Computed values

We ran DFT-HSE06 on a (1 0 0)-oriented surface of C2H6K3O8P (P-1) (terminated by H over half a layer of O and K, from the bulk band edges) and found that its electron affinity is -0.7 eV.

When a (2 1 1)-oriented surface of pyrochlore-type lanthanum zirconate (terminated by half a layer of LaZr over 2 O, from the bulk band edges) is calculated with DFT-r2SCAN, the electron affinity is 1.1 eV.

When a (1 0 0)-oriented surface of skutterudite Ru4CeP12 (terminated by 4 P over 4 Ru, from the bulk band edges) is calculated with DFT-HSE06, the electron affinity is 4.8 eV.

We ran DFT-HSE06 on a (0 1 0)-oriented surface of K2NaCoC6N6 (P21/c) (terminated by N over CN and C, from the bulk band edges) and found that its electron affinity is 2.6 eV.

We ran DFT-r2SCAN on a (1 0 1)-oriented surface of MgNa3HP2O8 (P-1) (terminated by half a layer of NaH over NaO, from the bulk band edges) and found that its electron affinity is 0.1 eV.

When a (1 1 0)-oriented surface of SrGe2O5 (C2/c) (terminated by O over Sr, from the bulk band edges) is calculated with DFT-r2SCAN, the electron affinity is 4.5 eV.

We ran DFT-HSE06 on the (001) surface of Ba2InIrO6 (C2/m) (ending in half a plane of In over O, from the bulk band edges) and found that its electron affinity is 3.7 eV.

We ran DFT-r2SCAN on the (11-20) surface of K2GeF6 (P63mc) (ending in 2 F over K2GeF2, from the bulk band edges) and found that its electron affinity is 2.0 eV.

We ran r2SCAN+rVV10 on a (0 0 1)-oriented surface of In2AsP (P-4m2) (terminated by half a layer of In over As, from the bulk band edges) and found that its electron affinity is 4.2 eV.

When a (0 0 1)-oriented surface of CrBiO4F (C2/m) (terminated by O over CrO, from the bulk band edges) is calculated with DFT-r2SCAN, the electron affinity is 6.1 eV.

We ran DFT-HSE06 on a (0 1 0)-oriented surface of CuNi2P2O8 (P21/c) (terminated by O (out of PO2) over PO (out of PO2), Ni, O, O, Cu, O, O, Ni and PO2, from the bulk band edges) and found that its electron affinity is 6.8 eV.

When the (001) surface of Ag2Pd(NO2)4 (P21/c) (ending in O (out of AgN2O) over O, AgN2 (out of AgN2O) and 3 O, from the bulk band edges) is calculated with DFT-r2SCAN, the electron affinity is 4.4 eV.

We ran r2SCAN+rVV10 on the (110) surface of MnGa2Se4 (P-42m) (ending in half a plane of MnSe2 over Se, from the bulk band edges) and found that its electron affinity is 5.0 eV.

We ran DFT-r2SCAN on a (0 1 0)-oriented surface of Sn2Ti3O10 (Cmm2) (terminated by 5 O over Ti6Sn4O10, from the bulk band edges) and found that its electron affinity is 5.2 eV.

We ran DFT-r2SCAN on the (010) surface of Ga2SnO4 (Ama2) (ending in 2 Ga over 3 O, from the bulk band edges) and found that its electron affinity is 2.9 eV.

When the (102) surface of Cu2InGaSe4 (I-42m) (ending in Se over Cu2InGaSe2, from the bulk band edges) is calculated with DFT-HSE06, the electron affinity is 4.8 eV.

We ran DFT-HSE06 on a (1 0 0)-oriented surface of Cu7LaO12 (Im-3) (terminated by half a layer of O over 2 O and 4 Cu, from the bulk band edges) and found that its electron affinity is 5.3 eV.

We ran DFT-HSE06 on the (11-1) surface of Sn2Nb2O7 (C2/m) (ending in 2 O over SnNb, from the bulk band edges) and found that its electron affinity is 4.7 eV.

We ran DFT-r2SCAN on a (1 0 0)-oriented surface of α-tellurium dioxide (P41212) (terminated by Te over O, from the bulk band edges) and found that its electron affinity is 2.6 eV.

We ran DFT-r2SCAN on a (0 0 1)-oriented surface of pre-perovskite lead titanate (I4/m) (terminated by PbTiO3 over PbTiO3, from the bulk band edges) and found that its electron affinity is 3.2 eV.

We ran r2SCAN+rVV10 on a (1 0 -4)-oriented surface of BiN2F3 (P21/m) (terminated by 3 F (out of BiN2F3) over BiN2 (out of BiN2F3) and BiN2F3, from the bulk band edges) and found that its electron affinity is 2.8 eV.

When a (1 0 0)-oriented surface of C14H14MnN10 (P21/c) (terminated by N over N, N (out of HN) and Mn, from the bulk band edges) is calculated with DFT-HSE06, the electron affinity is 5.0 eV.

We ran DFT-r2SCAN on a (10-10)-oriented surface of strontium fluorapatite (Sr5(PO4)3F) (terminated by Sr over O, from the bulk band edges) and found that its electron affinity is 0.0 eV.

We ran DFT-r2SCAN on a (1 1 1)-oriented surface of ZnCa3O4 (P4/mmm) (terminated by half a layer of CaO over CaO and ZnO, from the bulk band edges) and found that its electron affinity is 1.2 eV.